Computed values

Compound & Symmetry & Case & Method & Remark & Result \\
\hline
monoclinic zinc diarsenide & - & - & DFT-r2SCAN & - & lattice contribution to the thermal conductivity at 300 K, maximized over direction (Boltzmann equation, r2SCAN functional) 12.30 W/mK \\
AuAgSe & Fddd & - & r²SCAN+D4 & - & enthalpy of formation -0.07 eV atom⁻¹ \\
Ag2Zr & P6/mmm & (21-30) facet & DFT-r2SCAN & - & specific surface energy 1.59 J m⁻² \\
PbSb2 & P4/nmm & - & r²SCAN+rVV10 & - & theoretical density 8.16 g cm⁻³; ΔE vs. competing phases 62 meV/atom; atomization energy per atom 2.86 eV atom⁻¹; density of states at the Fermi energy 0.43 per eV per atom \\
Cu2B2Se3S & C2 & (30-1) surface & DFT-r2SCAN & - & specific surface energy 0.40 J m⁻² \\
Al2CrV & Fm-3m & - & DFT-r2SCAN & - & modulus of rigidity (G) 63 GPa; Young's modulus 161 GPa \\
LaTa2O5N & P4/mmm & wavelength: 193 & HSE06 with independent particles, at long wavelengths & - & independent-particle refractive index n(λ → ∞) from the HSE06 band structure 2.23; static-limit birefringence Δn(0) at the HSE06 independent-particle level 0.155 \\
Ca2Lu3In3Se8 & R-3m & temperature: 300 & Boltzmann equation in PET-MAD, on a structure that the potential relaxed and DFT didn't & - & direction-averaged lattice thermal conductivity at 300 K from the phonon BTE with a machine-learning interatomic potential 1.34 W/mK; κ_ph at 300 K along the most thermally conductive direction, from the BTE using a machine learning potential (MLP) 1.37 W/mK; Boltzmann-transport lattice thermal conductivity κ_l along the poorest-conducting direction at 300 K from a machine-learned force field 1.26 W/mK; lattice thermal conductivity anisotropy ratio κ_max/κ_min at 300 K (BTE, machine-learned potential) 1.09; MLIP-BTE average κ_lat at 300 K with no isotope scattering 1.35 W/mK; average fractional linewidth Γ/ω at T = 300 K from the phonon BTE with an ML potential 2.56 % \\
CdAg4Ba & P-6m2 & spin-orbit: if heavy & DFT-r2SCAN & - & phonon-limited resistivity at 300 K along the most conductive direction (r2SCAN, with any spin-orbit correction) 7.67 μΩ cm; maximum-to-minimum directional resistivity ratio from r2SCAN with any spin-orbit coupling correction 3.12; electrical resistivity due to phonon scattering at 77 K in the Ziman approximation, using r2SCAN with any correction for spin-orbit interaction 3.17 μΩ cm; r2SCAN phonon-limited temperature coefficient of resistivity α at 300 K with any correction for spin-orbit coupling 0.340 % per K; τ_Drude (300 K, r2SCAN, SOC-corrected where applicable) 11.2 fs; Drude plasma frequency from r2SCAN, SOC-corrected where applicable 5.57 eV \\
HoNaTe2 & R-3m & carriers: electrons & PBEsol, with the gap widened to HSE06's & 4f levels left out & ion-clamped dielectric constant (E_g increased to the HSE06 value) 7.2; total (electronic + ionic) dielectric constant with the gap shifted to that of HSE06 18.2 \\
WCu3SbTe3 & R3m & (02-21) facet & DFT-r2SCAN & may be polar & specific surface energy 0.62 J m⁻² \\
Li3ScMo2Ir6 & P-3m1 & - & r²SCAN+rVV10 & - & volume 13.9 Å^3/atom \\